Computed values

Task: estimate the r2SCAN result for costibite CoSbS in Pmn21 (r2SCAN structure, axes a < b < c) (remark: its Fermi surface is small, so slight doping could change this greatly; it has a gap, or nearly one, in some functional, so may be no metal).
Answer: mean Fermi velocity 1.78 ×10⁵ m/s

Q: What does r²SCAN+rVV10 give for the reaction Al(CH3)3(g) → Al(CH3)2* + CH3* (dissociative adsorption; Al(CH3)2 goes to the P atom and CH3 to the Ga atom) at two bonded surface atoms (bare Ga and bare P) on clean GaP(110) (1.25 nm² cell) (remark: so low a frequency is only rough)?
A: The lower bound on the transition state's imaginary frequency is 51 cm-1.

Task: estimate the harmonic transition-state theory on optB88-vdW//rev-vdW-DF2 result for Ru(acac)3* → Ru(acac)2* + acac* on H-precovered Ru(0001) (7.5 H/nm²) (1.59 nm² cell, acac: acetylacetonate) (remark: the same calculation in rev-vdW-DF2 missed its lab check on clean surfaces' barriers; DFT didn't follow the whole path; may be too fast, as any rise to the separated fragments isn't counted).
Answer: log10 of the forward rate constant in s⁻¹ (200 °C) 9.7, log10 of the forward rate constant in s⁻¹ (300 °C) 10.2 and log10 of the forward rate constant in s⁻¹ (400 °C) 10.6

Task: estimate the r²SCAN+rVV10 result for the band of the bend of OH bonded to two Zr (the lower in wavenumber of 2 such; 2 modes per cell) at the reacting site after the step O-H* + HfCl4 → O-HfCl3* + HCl on hydroxylated m-ZrO2(-111) surface at a bridging OH coverage of 4.5 nm⁻² (cell area 1.3 nm²) (remark: such values missed their lab check in r2SCAN+rVV10; the product may have lower forms).
Answer: harmonic wavenumber of the band's lowest mode 700 cm-1, harmonic wavenumber of the band's highest mode 728 cm-1, harmonic wavenumber (as seen by a field normal to the surface) 725 cm-1 and harmonic wavenumber (as seen by a field parallel to the surface) 718 cm-1

Q: What does ωB97M-V/C-PCM//B3LYP-D4 give for OH⁻-induced Si–O scission of SiF3-OSi(NH2)3 (SiON cluster model) in water (microsolvated by 3 extra waters, 1 mol/L etchant, associative route) (remark: this method missed its lab check)?
A: The Gibbs energy of the product complex relative to the separated reactants (25 °C) is -60.7 kJ/mol.

Task: estimate the transition-state theory with Eckart tunneling on ωB97M-V//ωB97X-D3(BJ) result for the gas-phase reaction Si(CH3)2(N(CH3)2)2 + SiF(OSiH3)3 → SiF(CH3)2(N(CH3)2) + Si(OSiH3)3(N(CH3)2) (second reactant: a molecular model of a fluoride; surface modeled: silica) (remark: not checked against measurements).
Answer: log10 of the reaction probability per collision (100 °C, high-pressure limit) -17.5, log10 of the reaction probability per collision (200 °C, high-pressure limit) -15.5, log10 of the reaction probability per collision (300 °C, high-pressure limit) -14.3 and log10 of the reaction probability per collision (400 °C, high-pressure limit) -13.3

Q: What does PBEsol ΔSCF on r²SCAN+rVV10 geometries give for a surface Mo atom (bonded to 10 Mo, and to C of the adsorbate; level with the adsorbate-free surface's top heavy atom) beside intact adsorbed HCOOH on bare Mo(110) (coverage 0.89 per nm²)?
A: The core-level Mo 3d5/2 binding energy (from the Fermi level, calibrated to one measured line) is 227.58 eV and the core-level Mo 3d5/2 binding-energy shift (relative to the substrate's own line) is -0.32 eV.

Q: What does r²SCAN + a Boltzmann size-effect model give for W2CoB2 in Immm ((101) surface orientation, [11-1] transport direction, no grain boundaries, purely diffuse surface scattering) (remark: not checked against measurements; its bulk resistivity comes from a calculation that missed its lab check)?
A: The thin-film resistivity at 295 K (5 nm thick) is 33.6 μΩ cm, the thin-film resistivity at 295 K (10 nm thick) is 27.2 μΩ cm and the thin-film resistivity at 295 K (20 nm thick) is 24.0 μΩ cm.

Task: estimate the rev-vdW-DF2 result for the reaction Sc(Me-amd)Cp2(g) + 2 [AlI3]2(g) + 5 H2(g) → Al3Sc(s) + AlCp(g) + CpH(g) + CH3NCCH2(g) + HCN(g) + 12 HI(g) (Me-amd: N,N'-dimethylacetamidinate) (remark: this method missed its lab check, putting depositions too far uphill).
Answer: electronic reaction energy 19.56 eV, reaction free energy with each gas at 1 bar (200 °C) 12.91 eV, reaction free energy with each gas at 1 bar (300 °C) 11.72 eV and reaction free energy with each gas at 1 bar (400 °C) 10.53 eV

Q: What does r2SCAN give for Al in Fm-3m (under uniaxial compression along [111], all other stress components relaxed)?
A: The stiffness of the softest long-wavelength acoustic wave (at 8% compressive strain) is 30.2 GPa and the stiffness of the softest long-wavelength acoustic wave (at 12% compressive strain) is 16.1 GPa.

Task: estimate the RPBE-D3//r²SCAN+rVV10 result for F2 adsorbed on α-cristobalite SiO2(101) with 4.9 Si-CH3 per nm² (coverage 0.61 per nm², reacted: split into CH3F (with CH3 from the surface, unbound) and F (on Si), 1 F-F bond opened) (remark: not checked against measurements; other products may be lower).
Answer: reactive adsorption energy from the gas (negative if exothermic) -5.99 eV

Task: estimate the r2SCAN result for a Ga atom (bonded to 4 O; 3.65 Å from the defect) at an O vacancy holding one H (charge -1; as H on metal; the missing O was bonded to 2 Ga and 2 Zn; nearest metals Ga at 1.8 Å, Zn at 2.6 Å, Zn at 2.8 Å, Zn at 3.3 Å and Zn at 3.4 Å) in amorphous gallium zinc oxide with an atomic Ga:Zn ratio of 1:2 (remark: not checked against measurements; a learned potential made the glass; metals trap two of the electrons, and in HSE06 such forms are almost never as stable as charge +1; includes a lasting rearrangement of the glass; without the cell's charged background, about 0.2 eV higher per unit of positive charge; with the core hole its sign may differ).
Answer: initial-state Ga 1s binding-energy shift (relative to its element's mean in the defect-free film) -0.11 eV and initial-state Ga 1s binding-energy shift (relative to the same atom without the defect) -0.04 eV